At the GFN1-xTB (tight binding) level, zincblende Si0.5Ge0.5 [F-43m, no. 216] (at 1 GPa) shows an average volume per atom of 22.9 A^3/atom.
At the DFT-PBEsol level, CrPbO4 [Cmmm] (-1% biaxial strain in the (001) plane) shows an a of 6.609 Å, a b lattice parameter of 6.654 Å, a c-axis lattice parameter of 3.159 Å, a mass density of 7.726 g/cc, a mean distance to the closest neighbouring atom of 1.940 Å and a shortest Pb–X distance (X in the first shell) of 2.135 Å. As measured, unstrained CrPbO4 (crocoite, monoclinic, P21/c) has a density of 6 g/cm³ (given as specific gravity).